At the DD-PBE0 on HSE06 geometries level, a Tc_In center in bixbyite indium(III) oxide (charge +3, spin 1/2, on the In site with 6 O at a mean 2.19 Å, about C2 symmetry, nucleus: In with 6 O at 2.10 to 2.39 Å, 3.92 Å from the atom with the most spin, mean of 2 alike) (remark: the isotropic part lacks core polarization) shows an indium-115 isotropic HFC constant of 10.7 MHz and a b(¹¹⁵In) (A∥ = a + 2b) of 0.68 MHz.